Simulation summary

* MgZnO2 (Cm), P3m1-ordered: HSE06 (remark: doubtful: it includes the strain energy of another functional's geometry) energy relative to the Pm ordering -0.904 meV atom⁻¹
* SnGe3C4 (R-3m): PW91 (remark: doubtful: it includes the strain energy of another functional's geometry) energy relative to the Pm ordering 22.71 meV atom⁻¹
* InAlAsSb (Pmm2): PBEsol energy relative to the Pm ordering -5.085 meV atom⁻¹